Calculated properties

compound, case, method, remark, ground-state intrinsic atomic orbital charge q_IAO of Si [e]
SiO2 on Si(110) (model 2), Si atom (bonded to 4 O at 1.61 to 1.65 Å; 4.7 Å from the defect's centre; 4.1 Å into the amorphous SiO2 from the interface) at a Si dangling bond (backed by three O) (charge 0; spin moment 1 μB; 3.5 Å into the amorphous SiO2 from the interface) in a stack, hybrid DFT (HSE06), one small model of the interface, 1.83